Calculated properties

According to rev-vdW-DF2//r2SCAN+rVV10, the reaction O-SiH2(NEt2)* + O3 → O-SiH2(NEtCHMe-OOOH)* (oxidant's insertion; following O-H* + SiH2(NEt2)2 → O-SiH2(NEt2)* + HNEt2; the grafted Si is bonded to one O of the surface) on hydroxylated (101) surface of α-cristobalite SiO2, 4.9 OH nm⁻², all single silanols (1.63 nm² cell) (remark: not checked against measurements; an electron probably moves on adsorption; the surface has already gained unpaired spins) has an adsorption energy before reaction (negative if bound) of -0.42 eV.
According to r2SCAN+rVV10, the reaction GeH3C4H9(g) → GeH2C4H9* + H* (dissociative adsorption) at neighbouring atoms of two dimers in one row (bare Si and bare Si) on Si(001)-(2×1) with all other surface sites capped by H (2.36 nm² cell) (remark: not checked against measurements) has an adsorption energy before reaction (negative if bound) of -0.53 eV and a reaction energy (from the separated reactants to the product) of -2.79 eV.
At the HSE06-D3(BJ)//r2SCAN+rVV10 with a ωB97M-V cluster correction level, the reaction Si3H8(g) → Si3H7* + H* (dissociative adsorption) at the two atoms of one dimer (bare Ge and bare Ge) on Ge(001)-(2×1) with all other surface sites capped by H (2.56 nm² cell) (remark: not checked against measurements) shows an adsorption energy before reaction (negative if bound) of -0.77 eV and a reaction energy (from the separated reactants to the product) of -2.15 eV.